{"compound": "AlAs₆In₅", "space_group": "P1, no. 1", "system": "neutral indium vacancy (site 2 of 5), 36 atoms/cell", "method": "DFT-r2SCAN", "average outward breathing displacement of the defect's nearest neighbours [Å]": -0.292, "maximum host-atom displacement [Å]": 0.378}
{"compound": "Na2FeCoF6", "space_group": "C2/m", "system": "neutral F vacancy (next to 2 Co), 30-atom cell", "method": "DFT (LDA)", "remark": "doubtful: the result may have an error that comes from the set-up or the analysis", "average outward breathing displacement of the defect's nearest neighbours [Å]": -0.224}
{"compound": "S₂Se₂VW", "space_group": "P3m1, no. 156", "system": "neutral selenium vacancy (next to 3 W), 24 atoms/cell", "method": "PBE+D3(BJ)", "average outward breathing displacement of the defect's nearest neighbours [Å]": -0.059, "maximum host-atom displacement [Å]": 0.076}
{"compound": "Al₈Pd₄Th", "space_group": "C2/m, no. 12", "system": "neutral thorium-on-palladium antisite defect, 26 atoms/cell", "method": "DFT-r2SCAN", "average outward breathing displacement of the defect's nearest neighbours [Å]": 0.241, "maximum host-atom displacement [Å]": 1.009}
{"compound": "KNiPS4", "space_group": "P42/mnm", "system": "neutral Ni vacancy (site 2 of 2), 28-atom cell", "method": "DFT-r2SCAN", "average outward breathing displacement of the defect's nearest neighbours [Å]": 0.227, "maximum host-atom displacement [Å]": 0.230}
{"compound": "zincblende indium(III) antimonide", "system": "neutral antimony vacancy, 32 atoms/cell", "method": "DFT-r2SCAN", "average outward breathing displacement of the defect's nearest neighbours [Å]": -0.350, "maximum host-atom displacement [Å]": 0.350}
{"compound": "GeO₈Si₂Sn", "space_group": "Cmm2, no. 35", "system": "neutral silicon vacancy (site 1 of 2), 24 atoms/cell", "method": "DFT-r2SCAN", "average outward breathing displacement of the defect's nearest neighbours [Å]": 0.132, "maximum host-atom displacement [Å]": 0.164}
{"compound": "WMoS2Te2", "space_group": "P3m1", "system": "neutral Mo vacancy (next to 3 S and 3 Te), 36-atom cell", "method": "rev-vdW-DF2", "average outward breathing displacement of the defect's nearest neighbours [Å]": 0.002, "maximum host-atom displacement [Å]": 0.246}
{"compound": "N₂VW", "space_group": "P6₃/mmc, no. 194", "system": "neutral nitrogen vacancy, 32 atoms/cell", "method": "DFT-PBE", "average outward breathing displacement of the defect's nearest neighbours [Å]": 0.027, "maximum host-atom displacement [Å]": 0.075}
{"compound": "Hf₃SnZr₄", "space_group": "Pmm2, no. 25", "system": "neutral hafnium vacancy (site 3 of 3), 32 atoms/cell", "method": "DFT-PBE", "average outward breathing displacement of the defect's nearest neighbours [Å]": -0.015, "maximum host-atom displacement [Å]": 0.103}
{"compound": "HfS₄Se₄Sn₂Zr", "space_group": "P3m1, no. 156", "system": "neutral selenium vacancy (site 3 of 4), 36 atoms/cell", "method": "rev-vdW-DF2", "average outward breathing displacement of the defect's nearest neighbours [Å]": 0.015, "maximum host-atom displacement [Å]": 0.590}
{"compound": "Cu2InScO4", "space_group": "P-3m1", "system": "neutral In vacancy, 32-atom cell", "method": "DFT-PBEsol", "average outward breathing displacement of the defect's nearest neighbours [Å]": 0.181, "maximum host-atom displacement [Å]": 0.302}
{"compound": "C₂NbTa", "space_group": "P6̄m2, no. 187", "system": "neutral niobium vacancy, 32 atoms/cell", "method": "DFT (LDA)", "average outward breathing displacement of the defect's nearest neighbours [Å]": 0.036, "maximum host-atom displacement [Å]": 0.100}
{"compound": "AuGaLi₂", "space_group": "F4̄3m, no. 216", "system": "neutral gold-on-lithium antisite defect (next to 4 Ga and 4 Li), 32 atoms/cell", "method": "DFT-PBEsol", "average outward breathing displacement of the defect's nearest neighbours [Å]": -0.012, "maximum host-atom displacement [Å]": 0.053}
{"compound": "C₅Ta₄Zr", "space_group": "R3̄m, no. 166", "system": "neutral zirconium vacancy, 40 atoms/cell", "method": "DFT-r2SCAN", "average outward breathing displacement of the defect's nearest neighbours [Å]": 0.063, "maximum host-atom displacement [Å]": 0.088}
{"compound": "ferroelectric lithium metatantalate", "system": "neutral oxygen vacancy, 40 atoms/cell", "method": "DFT-PBEsol", "average outward breathing displacement of the defect's nearest neighbours [Å]": 0.022, "maximum host-atom displacement [Å]": 0.114}